{"formula": "trigonal ZrWN2", "sg": "P-3m1", "case": "1/1 superlattice", "xc": "SevenNet-l3i5 (machine-learned potential)", "energy of formation [eV per atom]": -0.7}
{"formula": "orthorhombic Na2Mg2SbAs", "sg": "Pccm", "case": "2/2 superlattice", "xc": "r2SCAN", "remark": "doubtful: it includes the strain energy of another functional's geometry", "energy of formation [eV per atom]": -0.7}
{"formula": "Ge2TeS3", "sg": "C2", "xc": "PBE", "mean distance from Ge to its 3 nearest neighbours [Å]": 2.264}
{"formula": "CrPCl", "case": "sheet", "xc": "r²SCAN+rVV10", "remark": "doubtful", "ionization potential [eV]": 6.8}